{"formula": "CsLaNb2O7", "sg": "P4/mmm", "case": "holes", "xc": "r²SCAN with spin–orbit coupling", "thermopower at 600 K for a doping level of 1e+18 cm⁻³ [μV K⁻¹]": 776, "thermopower at 600 K for a doping level of 1e+19 cm⁻³ [μV K⁻¹]": 578, "thermopower at 600 K for a doping level of 1e+20 cm⁻³ [μV K⁻¹]": 380, "thermopower at 600 K for a doping level of 1e+21 cm⁻³ [μV K⁻¹]": 190}
{"formula": "Sr2CaV2O8", "sg": "R-3m", "case": "holes", "xc": "r²SCAN with spin–orbit coupling", "thermopower at 600 K for a doping level of 1e+18 cm⁻³ [μV K⁻¹]": 822, "thermopower at 600 K for a doping level of 1e+19 cm⁻³ [μV K⁻¹]": 624, "thermopower at 600 K for a doping level of 1e+20 cm⁻³ [μV K⁻¹]": 426, "thermopower at 600 K for a doping level of 1e+21 cm⁻³ [μV K⁻¹]": 229}
{"formula": "Ag3PSe4", "sg": "Pmn21", "case": "electrons as charge carriers", "xc": "HSE06 with spin–orbit coupling", "(S²σ/τ)_max at T = 300 K [×10¹⁰ W/(m K² s)]": 3.4, "(S²σ/τ)_max at T = 600 K [×10¹⁰ W/(m K² s)]": 11, "(S²σ/τ)_max at T = 900 K [×10¹⁰ W/(m K² s)]": 20}
{"formula": "YF3", "sg": "Cmcm", "case": "holes", "xc": "HSE06 with spin–orbit coupling", "(S²σ/τ)_max at T = 300 K [×10¹⁰ W/(m K² s)]": 19, "(S²σ/τ)_max at T = 600 K [×10¹⁰ W/(m K² s)]": 26, "(S²σ/τ)_max at T = 900 K [×10¹⁰ W/(m K² s)]": 27}
{"formula": "CaWON2", "sg": "P1", "case": "electrons as charge carriers", "xc": "r²SCAN with spin–orbit coupling", "remark": "The undoped crystal's own electrons and holes change the coefficient by 10 μV/K or more up to 10¹⁸ per cm³ at 900 K, and the second set's often at heavier doping and lower temperature too. Those values hang on the gap, and on giving electrons and holes the same relaxation time. r2SCAN usually makes a gap too narrow. HSE06 gives these bands a gap of 1.62 eV", "(S²σ/τ)_max at T = 300 K [×10¹⁰ W/(m K² s)]": 10, "(S²σ/τ)_max at T = 600 K [×10¹⁰ W/(m K² s)]": 23, "(S²σ/τ)_max at T = 900 K [×10¹⁰ W/(m K² s)]": 32}
{"formula": "Al2GeS", "sg": "I-42d", "case": "temp. 300 K", "xc": "r2SCAN", "upper cut-off frequency enclosing 50% of the integrated spectral thermal conductivity κ(ω) [cm^-1]": 51, "upper cut-off frequency enclosing 90% of the integrated spectral thermal conductivity κ(ω) [cm^-1]": 131}
{"formula": "BaSrMnCu2As2O2", "sg": "I4mm", "xc": "r2SCAN", "remark": "has imaginary modes; without LO-TO splitting", "highest-frequency Γ mode without LO–TO splitting [cm^-1]": 426}
{"formula": "Mg2V2O7", "sg": "C2/c", "xc": "r2SCAN", "Mg root mean square displacement (1D RMSD) at 298 K [Å]": 0.090, "V root mean square displacement (1D RMSD) at 298 K [Å]": 0.086, "O root mean square displacement (1D RMSD) at 298 K [Å]": 0.118}